Simulation summary

compound  space group  functional  V/N [Å³ per atom]
BaAgPS4  I-4  r²SCAN+rVV10  28.1
Ag2TeSeS2  Cc, monoclinic  DFT (r2SCAN)  24.5
Li2AcPuSe4  P2/m  r²SCAN+rVV10  25.8
ThRuSi3  I4mm, tetragonal  DFT (r2SCAN)  17.7
Rh5PtGa6  Immm  DFT (r2SCAN)  13.8
W3Ni2Ir2  Cmmm  DFT (r2SCAN)  13.7
GdYb2VO6  C2/m, monoclinic  r²SCAN+U  12.8
Ba2Pb(OH)6  R-3, rhombohedral  r²SCAN+rVV10  12.1